Computed values

crystal & symmetry & system & functional & remark & IP [eV] \\
\hline
SnSb₂Te₄ & - & neutral Te vacancy (6-fold site) in a sheet, 28-site supercell & SCAN & doubtful & 4.5 \\
W₄SeS₇ & R3m, No. 160 & free-standing 2D crystal, 1-layer-thick film & HSE06@PBE & doubtful & 5.8 \\
SnSSe & P2₁/m, No. 11 & free-standing 2D crystal, 1-layer-thick film & PBE+D3(BJ) & - & 6.1 \\
GeSc₂SeTe₃ & Imm2, No. 44 & (1 0 0) face, film thickness 14.5 Å & optB86b-vdW & - & 4.9 \\
InN & - & (11-20)-cut slab, thickness ≈ 7 Å & PBEsol & - & 5.4 \\
In4Se3S & C2/m & sheet, 2 layers & r²SCAN & - & 6.0 \\
MgZnSe2 & R3m & (11-20) surface, 4.1 Å film & HSE06@PBE & - & 6.8 \\
Hg2MgSTe2 & Imm2 & (100) surface, 8.9 Å film & PBEsol & - & 5.3 \\
InGaAl2N4 & I-4 & (100) surface, 4.5 Å film & LDA & - & 4.5 \\
MgZnO₂ & R-3m, No. 166 & (11-20) face, film thickness 6.0 Å & HSE06@PBE & - & 6.2 \\
WMoTe₄ & Cm, No. 8 & free-standing 2D crystal, 2 layers thick & HSEsol & doubtful & 5.1 \\
LaBiAl₂O₆ & I-42m, No. 121 & (1 0 0) face, film thickness 5.4 Å & PBE & - & 5.1 \\